DFT results

PET-MAD-S 1.6+D3(BJ) (machine-learned potential) predicts that a two-dimensional (2D) nanosheet of 3R-tungsten disulfide (1 layer) has a ΔEf of -0.9 eV/atom.
PBEsol predicts that ordered Mg₀.₅Zn₀.₅Ag [Fm-3m] has a ΔEf of -0.2 eV/atom.
MS0 gives La₆Hf₂Sc [Immm] a ΔEf of 0.2 eV/atom.
r2SCAN gives Rb₂SrZn₂Se₃S [Cm] a ΔEf of -1.4 eV/atom.
TM gives TiTaW4 [Cmmm] (remark: doubtful: it includes the strain energy of another functional's geometry) a ΔEf of -0.1 eV/atom.
PBEsol predicts that BaScCuSe₃ [Cmcm] has a ΔEf of -1.5 eV/atom.
OFR2 predicts that BaAl2S4 [Cccm] has a ΔEf of -1.6 eV/atom.
MACE-MPA-0 (machine-learned potential) predicts that Y₂Mn₂Ga₂B [C2/m] has a ΔEf of -0.4 eV/atom.
MACE-MPA-0 (machine-learned potential) predicts that a sheet of stibnite Sb2S3 [Pnma] (1 layer) (remark: doubtful: it includes the strain energy of another functional's geometry) has a ΔEf of -0.2 eV/atom.
vdW-DF-cx gives LaIrRhAs₂ [P4/nmm] (remark: doubtful: it includes the strain energy of another functional's geometry) a ΔEf of -0.9 eV/atom.
HSE06+D3(BJ) gives TaSn₄S₅Se₅ [Cm] (remark: doubtful: it includes the strain energy of another functional's geometry) a ΔEf of -0.6 eV/atom.
r2SCAN predicts that CsTlCu₂Ti₂Se₆ [Pm] has a ΔEf of -1.0 eV/atom.
OFR2 gives HfTiNbSn [P4mm] (remark: doubtful: it includes the strain energy of another functional's geometry) a ΔEf of -0.3 eV/atom.
r2SCAN predicts that FrCdI₃ [C2/m] has a ΔEf of -1.3 eV/atom.
HSE06+D3(BJ) predicts that a two-dimensional (2D) nanosheet of MgSc₂Br₆ [C2/m] (1 layer) (remark: doubtful: it includes the strain energy of another functional's geometry) has a ΔEf of -1.8 eV/atom.
HSE06 gives ZrMo₂SiC₄ [P3m1] (remark: doubtful: it includes the strain energy of another functional's geometry) a ΔEf of 0.1 eV/atom.